DFT results

BiSb$_{3}$Te$_{6}$ (R3m) / AMSET without the carriers' screening of phonons (r²SCAN's bands fitted to HSE06's, with spin-orbit coupling) / polar optical phonon scattering rate of holes in the pure crystal at 900 K 115.1 per ps